First-principles data

When cubic Ra₂ScSbO₆ (Fm-3m, #225) is calculated with PBEsol, the mean clamped-ion dielectric constant is 4.735, the long-wavelength index of refraction (isotropic average) is 2.176 and the birefringence (ne − no) is 0.000. We ran HISS+SOC on a 2D slab of monoclinic CaTlI₃ (P2₁/m, #11) (3 layers thick) and found that its ionisation energy is 6.49 eV. When a (11-20) slab of trigonal CsScCdBr₆ (P312, #149) (film thickness 7.0 Å) is calculated with PBEsol, the surface energy γ is 0.11 J m-2. When the In_Si defect (site 2 of 3) in tetragonal Sn₃Si₅Ge₈ (I-4, #82) (substituted fraction x = 1/10) is calculated with PBEsol (remark: doubtful: it relaxed to a cell whose proportions differ from the given one's by over 8%), the calculated ε(lowest unoccupied) − ε(highest occupied) is 0.000 eV. When trigonal PbZnSeTe (P3m1, #156) is calculated with rVV10, the ΔEf is -0.30 eV per atom. We ran HSE06 on rhombohedral InGa₂BAs₄ (R3m, #160) (remark: doubtful: it includes the strain energy of another functional's geometry) and found that its ΔEf is -0.13 eV per atom. We ran PBEsol on monoclinic SnGeO₄ (C2/m, #12) and found that its ΔEf is -1.64 eV per atom. We ran MACE-MPA-0 (machine-learned potential) on the Zn_In defect in cubic La₆In₂CO (Fm-3m, #225) (substituted fraction x = 1/8) and found that its energy of substitution is 1.10 eV. When the Mo_Hg defect in cinnabar (HgS) (substituted fraction x = 1/12) is calculated with r2SCAN (remark: doubtful: the moment doesn't fit the electron count, so bands are partly filled on this k-mesh), the cell spin magnetic moment is 2.222 μB and the maximum local spin moment is 1.815 μB. We ran MACE-MPA-0 (machine-learned potential) on ZnIn2SnN4 (Pmm2) and found that its polycrystalline shear modulus in the Voigt-Reuss-Hill approximation is 51.95 GPa, its E_VRH is 136.7 GPa, its highest zone-center phonon frequency of the computed cell is 606.6 cm-1, its Poisson's ratio (Hill) is 0.316, its isotropic aggregate VP is 5.453 km s⁻¹ and its transverse sound velocity vt of the polycrystalline aggregate is 2.828 km s⁻¹. When a (0 1 0) slab of monoclinic Pd₅Au (C2/m, #12) (film thickness 8.3 Å) is calculated with HSE06 (remark: doubtful), the DOS within ~0.2 eV of EF is 1.068 states/eV per atom. When a (0 1 0) slab of monoclinic Li₃TaO₄ (C2/m, #12) (film thickness 4.6 Å) is calculated with HISS+SOC (remark: doubtful: it includes the strain energy of another functional's geometry), the surface energy γ is 2.03 J m-2. When a (1 0 0) slab of tetragonal URh₂Ge₂ (P4/nmm, #129) (film thickness 4.1 Å) is calculated with r2SCAN (remark: not the ground state), the DOS within ~0.2 eV of EF is 0.608 states/eV per atom, the spin polarization near EF is 36.62 % and the maximum local spin moment is 2.172 μB. We ran M06-SX on the neutral Nb_Ta defect (site 2 of 2) in trigonal Ta₂Nb₃VC₃ (P3m1, #156) (36 atoms per supercell) and found that its DOS within ~0.4 eV of EF is 0.222 states/eV per atom. We ran TM on rhombohedral Co₂PdNi₂ (R3m, #160) and found that its DOS within ~0.4 eV of EF is 1.121 states/eV per atom, its spin polarization near EF is -69.06 % and its maximum local spin moment is 1.831 μB. When the B_C defect (site 1 of 3) in orthorhombic Y₄C₅ (Pbam, #55) (substituted fraction x = 1/20) is calculated with HSE06 (remark: doubtful: it includes the strain energy of another functional's geometry), the energy of substitution is 1.04 eV. We ran r2SCAN+SOC on a (1 0 0) slab of orthorhombic Y₂ScRh₃ (Cmmm, #65) (film thickness 9.4 Å) and found that its calculated band gap Eg is 0.00 eV. When the neutral V_Te defect (site 4 of 6) in monoclinic Sc₂BiSbTe₆ (Cm, #8) (pure-element reservoirs, 30-atom supercell) is calculated with MACE-MPA-0 (machine-learned potential) (remark: doubtful: it includes the strain energy of another functional's geometry), the ΔEf is 2.43 eV. We ran r2SCAN+rVV10 on triclinic NiSe₂V₂O₁₀ (P-1, #2) and found that its maximum local spin moment is 1.649 μB. When a (1 0 1) slab of tetragonal GdFe₂B₂ (I4/mmm, #139) (film thickness 6.7 Å) is calculated with HSEsol, the calculated band gap Eg is 0.00 eV. We ran LDA on tetragonal Hf₂Zn (I4/mmm, #139) and found that its DOS within ~0.2 eV of EF is 0.815 states/eV per atom and its Fermi velocity averaged over the Fermi surface is 3.660 10⁵ m/s. We ran r2SCAN+rVV10 on rhombohedral MnFeBr₄ (R-3m, #166) and found that its a-axis lattice constant is 3.769 Å and its lattice constant c is 37.47 Å. When a (1 1 0) slab of tetragonal Ca₄ZnO₅ (I4, #79) (film thickness 10.4 Å) is calculated with MS1, the ionisation energy is 3.49 eV. We ran PET-MAD-S 1.6 (machine-learned potential) on the Ta_Nb defect in orthorhombic NbW₆Mo (Cmmm, #65) (substituted fraction x = 1/4) and found that its energy of substitution is -0.15 eV.